Compound	Symmetry	Case	Method	Remark	Result
the reaction Ir(C2H4)2(Cp)* → Ir(cyclo[CCHCHCHCH])(C2H4)2* + H* on Ir(211) precovered with 5.5 H per nm²	-	1.82 nm² cell	RPBE//rev-vdW-DF2	the barrier may be far too high, as the path may not begin at the reactant's lowest pose	transition-state energy relative to the gas-phase reactant 0.99 eV
CH3OH* dissociation to CH3O* and H* on the Rh(111) surface at a Cp precoverage of 1.9 nm⁻²	-	supercell area of 1.57 nm²	harmonic transition-state theory on optB88-vdW//rev-vdW-DF2	the same calculation in rev-vdW-DF2 missed its lab check on clean surfaces' barriers	log10(k1/s⁻¹), forward step, T = 200 °C 6.1; log10(k1/s⁻¹), forward step, T = 300 °C 7.1; log10(k1/s⁻¹), forward step, T = 400 °C 7.8; lg(k_rev/s⁻¹) at 300 °C, site-normalised, unit coverages 7.0
TS3 for Si–N cleavage in SiF3-N(SiH3)2 (Si3N4 cluster model) by H3PO4 in water	-	1 further explicit water, etchant at 1 mol/L, associative path; at this point: Si-N breaks	B3LYP-D4/C-PCM	-	distance between the central Si and the leaving N 2.499 Å; imaginary frequency magnitude 135 1/cm
decomposition of surface-bound HCOOH to surface-bound HCOO and H on Ru(0001) with 2.9 coadsorbed CH2CHCH2 per nm²	-	supercell area of 1.02 nm²	harmonic transition-state theory on r2SCAN+rVV10//rev-vdW-DF2	the same calculation in rev-vdW-DF2 missed its lab check on clean surfaces' barriers; any barrier to entering the layer is left out	log10(reaction probability per collision from the gas) at 300 °C, site blocking by the layer ignored 0.0
Si3H8 on the Si-terminated (112) surface of tetragonal MoSi2 bearing 2.4 (CH3)3CN species per nm²	-	supercell area of 1.65 nm²	rev-vdW-DF2	-	maximum Si-H bond length within the adsorbate 1.50 Å; r(Si–Si) within the adsorbate 2.35 Å
SiO2(101) (α-cristobalite, 4.9 single silanols/nm²)	-	reaction O-InMe2* + H → O-InMe* + CH4 (ligand's removal by a hydrogen atom; following O-H* + InMe3 → O-InMe2* + CH4; the grafted In is bonded to one O and one OH of the surface), cell area 1.63 nm²	transition-state theory on RPBE//r2SCAN+rVV10	not checked against measurements; a lower path may exist; an electron probably moves, or a bond changes, on adsorption; the surface has already gained unpaired spins	base-10 log of the elementary-step rate constant, in s⁻¹, from the adsorbed initial state at 100 °C 9.6; base-10 log of the elementary-step rate constant, in s⁻¹, from the adsorbed initial state at 200 °C 10.2; base-10 log of the elementary-step rate constant, in s⁻¹, from the adsorbed initial state at 300 °C 10.5; base-10 log of the elementary-step rate constant, in s⁻¹, from the adsorbed initial state at 400 °C 10.8
thermal ALD of Mo5Si3 on Si-terminated Mo5Si3(110) from MoCl4, then SiCl4, then H2	-	doses: 10 Pa for 2 s then 100 Pa for 10 s then 100 Pa for 10 s, with 5 s purges	a mean-field microkinetic model on r2SCAN+rVV10//rev-vdW-DF2 (worse than guessing on published processes)	this model missed its lab check; some by-products' volatility is assumed; self-limited growth, off the film's composition	net growth per cycle of molybdenum at a deposition temperature of 400 °C 0.15 atoms/nm²; net growth per cycle of silicon at a deposition temperature of 400 °C 0.012 atoms/nm²
ordered In0.25Al0.75As	P-43m	S-for-As substitution, ordered alloy, chemical potentials referenced to the elemental phases	r2SCAN with HSE06 band edges	not checked against measurements	formation energy with the Fermi level at midgap -0.41 eV; q minimizing the formation energy E_f(q) at EF = Eg/2 above the VBM 1 e
silicon adatom on a single layer of InSe in vacuum, with no substrate	-	-	HSE06	the same atoms are lower as another defect; not checked against measurements	binding energy of the free neutral atom to the sheet (positive if bound) 1.33 eV
Ga vacancy near the interface of coherently strained Al0.25Ga0.75N on GaN(0001)	-	depth 4.2 Å in Al0.25Ga0.75N from interface 1, GaN Ga-face (0001) contacting Al0.25Ga0.75N, bonded to 4 N	TASK	one site in one model; the defect moves or rebonds away from this site; not converged with the cell's size; a broken-symmetry spin state; the same calculation in HSE06 missed its lab check	effective U for charge state +2 -0.84 eV
Si(110)/SiO2/HfO2 stack	-	Hf atom (bonded to 6 O at 1.89 to 2.72 Å; 5.2 Å from the defect's centre; 2.2 Å into the amorphous HfO2 from the SiO2/HfO2 interface nearest the channel's lower face) at interstitial H (charge -1; 3.7 Å into the amorphous HfO2 from the SiO2/HfO2 interface nearest the channel's lower face) in a stack	HSE06	one small model of the interface; includes a wider rearrangement of the stack	IAO partial charge on Hf in the ground state 1.58 e
Si (silicon)	-	substitutional Se impurity neighboring a substitutional Te impurity, charge +1, spin 1/2, about C3v symmetry, nucleus: Si with 3 Si at 2.33 to 2.35 Å and 1 Te at 2.57 Å, 4.83 Å from the atom with the most spin, mean of 3 alike	DD-PBE0 on HSE06 geometries	probably depends on the cell's size; sensitive to the k-mesh	Voronoi atomic spin population ρ 0.014 electrons
bare (0001) surface of α-Al2O3	-	surface O atom (bonded to 3 Al, and to Ga of the adsorbate; 0.1 Å below the adsorbate-free surface's top heavy atom; one of 3 alike) beside intact adsorbed GaCl3, surface concentration Γ = 0.73 nm⁻²	HSE06 ΔSCF on r2SCAN+rVV10 geometries	its lab check passed, but had no case like this	binding energy Eb of the oxygen 1s level with respect to the vacuum level of the surface without adsorbates (calibrated to one measured line) 536.28 eV; binding energy offset of the oxygen 1s photoemission peak from the substrate's own peak 1.05 eV
MgO (magnesium oxide)	-	Ag-for-Mg substitution, charge +1, spin 1, about Oh symmetry, nucleus: Mg with 6 O at 2.06 to 2.11 Å, 4.25 Å from the atom with the most spin, mean of 6 alike	HSE06	the isotropic part lacks core polarization	²⁵Mg HFC principal component Aii (smallest in magnitude) -0.56 MHz; intermediate-magnitude principal value of the ²⁵Mg hyperfine tensor -0.56 MHz; ²⁵Mg HFC principal component Aii (largest in magnitude) -1.39 MHz
gas-phase conversion of Ti(CH3)Cl3 to Ti(CH3)(OOH)Cl2 via protonolysis by H2O2 with release of HCl	-	-	CCSD(T)//ωB97X-D3(BJ)	the same calculation in ωB97M-V missed its lab check on activation energies; its basis overbinds saddles with such heavy atoms, so the barrier is probably too low	298 K activation enthalpy for the singlet channel measured from the separated-reactant asymptote 20.0 kJ/mol
reaction of the NH2O⁻ anion with Ge(OH)3–SiH3 (model compound for SiGe) that cleaves the Ge–Si linkage in water	-	with 3 extra explicit water molecules and 1 M etchant, via an associative route	r2SCAN-D4/SMD//B3LYP-D4	this method missed its lab check	Gibbs free energy change from the separated reactants to the product complex at 25 °C -33.0 kJ/mol